First-principles data

HISS run on τ-MnAl, uniaxial [100] strain of -1% (remark: doubtful; without LO-TO splitting) finished: top optical phonon = 272 cm-1
r2SCAN+D4 run on LiLuC2O6 (space group R-3), uniaxial [0001] strain of +1.6% (remark: without LO-TO splitting) finished: top optical phonon = 1448 cm-1
DFT-HSE06 run on InGaSb2O8 (space group P-1) finished: calculated band gap = 2.9 eV
DFT-r2SCAN run on Ti8Mo2CoNi (space group I4/mmm) finished: volume = 15 Å³/atom
PET-OMat-S+D3(BJ) (machine-learned potential) run on InAl5AsSb5 (space group P3m1) finished: bulk modulus = 54 GPa
DD-RSH-CAM run on RbLi2Bi (space group Pmmn) finished: calculated band gap = 1.0 eV
MACE-MPA-0 (machine-learned potential) run on TiRhAl (space group P6_3/mmc) finished: shear modulus (Hill average) = 40.13 GPa, Young's modulus (Hill average) = 111.0 GPa, elastic constant C11 = 286.9 GPa, elastic constant C12 = 151.7 GPa, elastic constant C13 = 96.50 GPa, elastic constant C33 = 200.0 GPa
AM05 run on ordered GaAs0.5P0.25Sb0.25 (space group I-4) finished: energy of formation = -0.3 eV/atom
DFT-PBEsol run on TiPdS2 (space group R-3m) finished: elastic Debye temperature = 325.9 K
vdW-DF3-opt1 run on ordered Sn0.125Ge0.875 (space group R3) finished: density of states within about 0.2 eV of the Fermi level = 0.250 states/eV per atom
DFT (LDA) run on ordered Al0.6Ga0.4P0.2As0.8 (space group Imm2) finished: volume = 22 Å³/atom
DFT-HSE06 run on Hf4RhZn (space group P4/mmm), +3% equibiaxial strain in (001), other strain components zero finished: calculated band gap = 0.0 eV
PET-OMat-S+D3(BJ) (machine-learned potential) run on Se (space group R-3) finished: energy relative to the P3121 structure = 28.98 meV/atom
DFT (LDA) run on KAlS2 (space group R-3m) finished: bulk modulus = 65 GPa
vdW-DF3-opt2 run on Ba2CaH6 (space group Fm-3m) finished: hole mass (harmonic mean over directions) = 2.189 m_e, shear modulus (Hill average) = 18.77 GPa, Young's modulus (Hill average) = 45.69 GPa, elastic constant C11 = 61.44 GPa, elastic constant C12 = 9.63 GPa
WC run on CaAl2Te4 (space group P4/nbm), +1% biaxial strain in the (001) plane finished: calculated band gap = 1.2 eV
DFT-HSE06 run on MgTaAu2 (space group Pmmm) finished: bulk modulus = 131 GPa
PET-OMAD-S (machine-learned potential) run on FeNi3Al4 (space group P4/mmm) finished: volume = 12 Å³/atom
MACE-MPA-0 (machine-learned potential) run on MoPd3 (space group R-3m) finished: lowest optical phonon at the zone centre (negative if imaginary) = 70.28 cm⁻¹
DFT-PBEsol run on RhNiAl2 (space group Cmmm) finished: lattice constant a = 5.877 Å, lattice constant b = 5.903 Å, lattice constant c = 2.898 Å, density = 7.122 g/cm³, mean distance to the nearest neighbour = 2.537 Å
DFT-HSE06 run on Pd2InHf (space group P4/mmm), on the lattice of Pd2InAl finished: calculated band gap = 0.0 eV; vs measured: unstrained Pd2InHf (Heusler, Fm-3m): band gap = 0 eV (a metal, no gap)
PET-MAD-S 1.6 (machine-learned potential) run on SrHN (space group Cmcm) finished: energy of formation = -0.8 eV/atom
DFT-PBEsol run on Ta2ZnC (space group R3m) finished: volume = 14 Å³/atom
DFT-PBEsol run on Cs3KRb2Au3Br3 (space group Cm) finished: calculated smallest direct gap = 2.837 eV